Calculated properties

HSE06@PBE run on ZnSiN2 [R-3m], (11-20) surface, 8.5 Å film finished: computed smallest direct gap = 2.577 eV
HSE06@PBE run on antifluorite lithium oxide, (311) facet, 12.6 Å film finished: computed smallest direct gap = 4.274 eV
HSE06@PBE run on wurtzite MgTe [P63mc], (10-10) surface, 4.0 Å film finished: computed smallest direct gap = 3.648 eV; vs lab value: bulk MgTe (β, wurtzite, P63mc): band gap = 3.49 eV (direct)
LDA run on 3R-MoS2 [R3m], sheet, 4 layers finished: computed smallest direct gap = 1.591 eV
HSE06@PBE run on Rh2O3(II)-type indium oxide, (010) facet, 8.4 Å film finished: computed smallest direct gap = 1.524 eV; vs lab value: bulk In2O3 (Ia-3): band gap = 2.7 eV
PBE run on zinc thiogallate, slab model of the (101) surface, about 9 Å thick (on the ordered crystal's own axes), with O for the outermost S finished: computed smallest direct gap = 2.343 eV
PBE+D3(BJ) run on Ga6TeSe3S2 [Cm, #8], 2D form, 3 layers finished: computed smallest direct gap = 1.128 eV
SCAN run on indium aluminum antimonide In2AlSb3 [P3m1, #156], (11-20) facet, 9.1 Å film finished: computed smallest direct gap = 1.151 eV
PBE run on ScBi2SbTe6 [Cm, #8], 2D form, 1 layer finished: computed smallest direct gap = 1.258 eV
B3LYP run on indium nitride, (11-20) facet, 9.0 Å film finished: computed smallest direct gap = 1.453 eV; vs lab value: bulk InN (P63mc): band gap = 0.7 eV (300 K, direct)
HSE06@PBE run on lead sulfite [P2_1/m, #11] finished: computed smallest direct gap = 4.421 eV
PBEsol run on CdZn4S4Te [R3m, #160], (010) facet, 8.0 Å film finished: computed smallest direct gap = 1.854 eV